DFT results

Zr₂Nb₃Ga₄ in P2₁/c, monoclinic was studied in r2SCAN meta-GGA, where its heat of formation equals -0.58 eV atom⁻¹.
Within r2SCAN+U, CaFe(SO₄)₂ in C2/m, monoclinic is found to have a heat of formation of -2.01 eV atom⁻¹.
Cu₃MgScSe₄ in P-43m, cubic was studied in r2SCAN meta-GGA, where its heat of formation equals -0.86 eV atom⁻¹.
RbAgFe2Br8 in P-3 was studied in r2SCAN+U+rVV10, where its heat of formation equals -0.86 eV atom⁻¹.